{"formula": "Ag₃Al₄", "sg": "I4/mmm, #139", "case": "V_{Al}⁰ center (next to 4 Ag and 8 Al), silver-rich, 35 atoms/cell", "xc": "PET-MAD-S 1.6 (machine-learned potential)", "energy of formation [eV]": 0.71}
{"formula": "TiIr₂Al", "sg": "P4/mmm, #123", "case": "Oᵢ⁰ center, 32-atom host supercell, chemical potentials taken from the elemental phases", "xc": "r2SCAN", "energy of formation [eV]": -0.32}
{"formula": "ordered W₀.₅Mo₀.₅Si₂", "sg": "P2₁/m, #11", "case": "V_{Si}⁰ center (next to 3 Mo, 5 Si and 2 W), 24-atom host supercell, chemical potentials taken from the elemental phases", "xc": "LDA", "remark": "doubtful: it includes the strain energy of another functional's geometry", "energy of formation [eV]": 3.38}
{"formula": "MoAlB MAB phase", "sg": "Cmcm", "case": "neutral Al-on-B antisite, 30-atom cell, from the pure elements", "xc": "PET-OMAD-S (machine-learned potential)", "energy of formation [eV]": 2.74}